Computed values

antipolar o-ZrO₂ (Pbca) with 3.12% Be cation substitution compensated by 1.56% vacancies on the O sublattice, coherent with the (111) plane of the polar phase at -2% biaxial strain, in its own most stable orientation, one SQS supercell (Zr₃₁BeO₆₃) | LDA (remark: not checked against measurements) | shortest edge of the pseudocubic cell: 4.965 Å | middle edge of the pseudocubic cell: 5.009 Å | longest edge of the pseudocubic cell: 5.170 Å